Simulation summary

## hydrogen interstitial (H_i) in amorphous In-Sc oxide with In:Sc = 5:1, avg. over sites
DFT-r2SCAN results
remark: a learned potential made the glass; not checked against measurements; the RPA puts such levels lower in energy
energy below the CB edge at which the +1 and -1 charge states have equal formation energies (only the hydride counted for -1): -1.10 eV

## hydrogenated amorphous silicon (a-Si:H) containing 10% hydrogen (H$_{12}$Si$_{108}$ supercell), reaction Si-Si + HBr → Si-Br + H-Si of one molecule with one Si-Si bond, one Si–Si bond (2.43 Å) chosen for a low-lying TS, with 4 Si around the attacked atom and 4 Si around the leaving atom, whose other bonds lie at 94°, 104° and 126° to it
r2SCAN+rVV10 results
remark: barely checked against measurements; a learned potential made the glass; probably about 0.2 eV too low, to judge by coupled cluster on molecules
E$_{act}$ with respect to the molecule's most favorable state next to the bond: 0.36 eV

## zinc blende AlN co-doped with 12.5% Zn and 12.5% Ge on the cation sites, zero stress, one Al$_{36}$Zn$_6$Ge$_6$N$_{48}$ special quasirandom structure (SQS)
r2SCAN+rVV10 results
remark: not checked against measurements
energy referenced to the wurtzite polymorph: -7.6 meV per formula unit

## Ga$_2$O$_3$ in the amorphous state, Ga atom (neighbours O at 1.80, 1.84, 1.85 and 1.94 Å; nearest metal Ga at 2.96 Å; 2.4 Å from the defect) at interstitial H (charge +1; as a hydroxyl; nearest metals Ga at 2.3 Å, Ga at 2.4 Å, Ga at 2.4 Å, Ga at 2.5 Å and Ga at 2.9 Å)
HSE06 on r2SCAN geometries results
remark: such values missed their lab check; a learned potential made the glass
quadrupole interaction constant C_Q of the ⁷¹Ga nucleus: 30.9 MHz
η (EFG): 0.38

## gas-phase protolysis W((CH3)3CN)2(N(CH3)2)2 + CH3OH → W((CH3)3CN)2(N(CH3)2)(CH3O) + HN(CH3)2
ωB97M-V//ωB97X-D3(BJ) results
remark: this method missed its lab check on activation energies
298 K activation enthalpy for the singlet channel measured from the separated-reactant asymptote: 1.8 kJ mol⁻¹

## SiH$_2$Cl$_2$(ads) on (Ni,Si)-terminated NiSi(111) with PF$_3$(ads) already present at 2.6 nm⁻², supercell area of 1.16 nm²
r2SCAN+rVV10//rev-vdW-DF2 results
remark: the same calculation in rev-vdW-DF2 missed its lab check on clean surfaces
adsorbate binding energy (negative = attractive): -0.43 eV
change in adsorption energy relative to the clean surface (positive = weaker binding): -0.01 eV

## polar orthorhombic HfO$_2$ (space group 29) with cation-site Gd at 6.25% and compensating O vacancies on 1.56% of the O sublattice, film orientation (111), biaxial strain -3%, one Hf$_{30}$Gd$_2$O$_{63}$ SQS, switching path: uniform, via tetragonal
DFT-r2SCAN results
remark: not checked against measurements
transition-state energy for polarization switching, relative to the initial polar state: 43.9 meV per formula unit
energy difference between the reversed and initial states at fixed dopant positions: 29.1 meV per formula unit
spontaneous polarisation along c, taken as half the switched charge: 50.6 μC cm⁻²

## clean monoclinic ZrO$_2$($\bar{1}$11) surface, band of the Hf-O stretch of O bonded to Hf and two Zr (mixed with the skeletal bend at Zr bonded to seven O; one mode per cell) at the reacting site before the step HfCl3* → HfCl2* + Cl* (earlier: HfCl4 dissociates at its bond to Cl), 1.3 nm² surface cell
DFT-PBEsol results
average length of the bonds undergoing the stretching vibration: 1.972 Å

## hexagonal 4H-SiC(11$\bar{2}$0), initially bare, with H adsorbed at 14.9 per nm², reaction H(g) → H(surface), 1.07 nm² supercell
RPBE//r2SCAN+rVV10 results
remark: r2SCAN+rVV10 missed its lab check on metals
mean reaction energy between zero coverage and this coverage: -3.39 eV

## one Al adatom on the Ru(0001) surface biaxially compressed by 1.5%
RPBE results
remark: not checked against measurements
minimum activation energy for surface diffusion by hopping: 0.145 eV

## CoSi2 in Fm-3m, randomly placed Ga atoms on Si sites, 2.9 per 100 lattice sites, or 4% of the Si sites, atoms at rest, averaged over directions
r2SCAN + Kubo-Greenwood on PBEsol geometries results
remark: the extrapolation to zero broadening is over 20% unsure
electrical resistivity in the T → 0 limit: 4.2 μΩ-cm
specific residual resistivity of the defects ρ$_0$/c: 1.4 μΩ cm per % of sites

## HfZrO4 in Pc, Ga on Hf's site next to Ga on Hf's site, polar orthorhombic phase, Hf and Zr in alternate (001) planes, charge -1, spin 1/2, about C1 symmetry, nucleus: O with 2 Hf at 2.04 to 2.14 Å and 1 Zr at 2.15 Å, 4.92 Å from the atom with the most spin
DFT-HSE06 results
remark: this charge is never the stable one
¹⁷O HFC principal value A$_{ii}$ (lowest in magnitude): -0.36 MHz
¹⁷O HFC principal value A$_{ii}$ (second largest in magnitude): -0.48 MHz
principal component of A(¹⁷O) with the largest absolute value: -8.91 MHz
core-polarisation term of the isotropic ¹⁷O HFCC: 2.31 MHz